When the aqueous oxidation of the Ge-Si bond of GeH2-Si on an edge of a ten-atom cage cut from silicon and capped with H, as on a (100) face, with Si elsewhere (a cluster model of SiGe) by H2O2 (3 further explicit waters, etchant at 1 mol/L, multistep oxidation) is calculated with r²SCAN-D4/SMD//B3LYP-D4 (remark: this method missed its lab check; in ωB97M-V/SMD it lies below a neighboring minimum, so is no barrier from that side), the relative Gibbs free energy of TS1 (Si-O bond forming and 2 H transfers, 25 °C, separated reactants set to zero) is 79.5 kJ mol⁻¹.

When the Si–N bond-breaking reaction between OH⁻ and a cluster mimicking silicon nitride (SiF3-N(SiH3)2) under aqueous conditions (2 further explicit waters, etchant at 1 mol/L, associative path) is calculated with r²SCAN-D4/SMD//B3LYP-D4 (remark: this method missed its lab check; no saddle was found, so a constrained structure stands in for it; in ωB97M-V/SMD it lies below a neighboring minimum, so is no barrier from that side), the Gibbs energy of activation for TS1 measured from the separated reactants (Si-O formation and H transfer, 25 °C) is 30.2 kJ mol⁻¹.

We ran ωB97M-V/C-PCM//B3LYP-D4 on germanium–chlorine bond cleavage in Ge(OH)3-Cl by HCl under aqueous conditions (3 further explicit waters, etchant at 1 mol/L, its parts already together, associative path) (remark: this method missed its lab check; in ωB97M-V/SMD it lies below a neighboring minimum, so is no barrier from that side) and found that its ΔG_TS1 relative to the sum of the isolated reactants (Ge–Cl bond making, T = 25 °C) is 18.7 kJ mol⁻¹ and its relative free energy of TS2 at 25 °C (Ge-Cl cleavage, separated reactants taken as zero) is 19.0 kJ mol⁻¹.

We ran DLPNO-CCSD(T)/CBS//B3LYP-D4 plus ωB97M-V/SMD solvation on Si-H cleavage by OH⁻(aq) in SiH(SiH3)F-H (cluster model for Si) (3 further explicit waters, etchant at 1 mol/L, associative path) (remark: this method missed its lab check; no saddle was found, so a constrained structure stands in for it) and found that its Gibbs energy of activation for TS1 measured from the separated reactants (Si-O formation and H transfer, 25 °C) is 31.6 kJ mol⁻¹ and its relative free energy of TS2 at 25 °C (Si-H cleavage, separated reactants taken as zero) is 29.6 kJ mol⁻¹.

We ran ωB97M-V/C-PCM//B3LYP-D4 on the oxidation of the Cd–Te bond in the CdTe cluster model Cd(OH)(H2O)2-TeH by Br2 in aqueous solution (3 further explicit waters, etchant at 1 mol/L, multistep oxidation) (remark: this method missed its lab check; no saddle was found, so a constrained structure stands in for it; a structure keeps a stray imaginary mode; includes the metal's uptake of water; the metal may hold too few waters) and found that its ΔG_TS1 relative to the sum of the isolated reactants (Te–Br bond making, T = 25 °C) is -5.2 kJ mol⁻¹ and its ΔG‡ for Te-Br bond formation via TS3 measured from the separated reactants at 25 °C is -119.9 kJ mol⁻¹.

We ran PBE0-D3(BJ)/SMD//B3LYP-D4 on the aqueous cleavage of the Si-Si bond of SiF3-SiH2CH3 (a cluster model of carbon-doped silicon) by HF2⁻ (3 further explicit waters, etchant at 1 mol/L, associative path) (remark: this method missed its lab check) and found that its ΔG_TS1 relative to the sum of the isolated reactants (Si–F bond making, T = 25 °C) is 24.4 kJ mol⁻¹, its Gibbs free energy of the first intermediate (adduct) relative to the separated reactants at 25 °C is -8.0 kJ mol⁻¹, its G_rel of the second TS (H transfer and Si–F bond formation, 25 °C, zero at the isolated reactants) is 26.4 kJ mol⁻¹, its relative Gibbs energy of the adduct INT2 (25 °C, separated reactants as zero) is 21.0 kJ mol⁻¹, its Gibbs energy of the third transition state relative to the separated reactants (Si-Si breaks and 2 H transfers, 25 °C) is 81.0 kJ/mol and its relative free energy of the product complex (PC) at 25 °C, with the sum of the isolated reactants set to zero is -121.9 kJ mol⁻¹.

We ran r²SCAN-D4/SMD//B3LYP-D4 on the aqueous cleavage of the Ge-O bond of Ge(GeH3)3-OH (a cluster model of germanium) by water (3 further explicit waters, in pure water, associative path) (remark: this method missed its lab check; in ωB97M-V/SMD it lies below a neighboring minimum, so is no barrier from that side) and found that its relative Gibbs free energy of TS1 (Ge-O bond forming and 2 H transfers, 25 °C, separated reactants set to zero) is 95.2 kJ mol⁻¹ and its Gibbs energy change from the separated reactants to transition state 2 (Ge–O bond scission accompanied by 2 hydrogen transfers) at 25 °C is 94.4 kJ mol⁻¹.

We ran ωB97M-V/C-PCM//B3LYP-D4 on the aqueous cleavage of the Ge-O bond of Ge(OH)-OGeOH (a cluster model of GeO) by H3PO4 (3 further explicit waters, etchant at 1 mol/L, associative path) (remark: this method missed its lab check; no saddle was found, so a constrained structure stands in for it) and found that its ΔG_TS1 relative to the sum of the isolated reactants (Ge–O bond making, T = 25 °C) is 10.0 kJ mol⁻¹ and its Gibbs energy of the third transition state relative to the separated reactants (Ge-O forms and Ge-O breaks, 25 °C) is -4.4 kJ/mol.